Calculated properties

| crystal | symmetry | functional | formation energy [eV atom⁻¹] |
|---|---|---|---|
| V2O(PO4) | I41/amd | r²SCAN | -2.54 |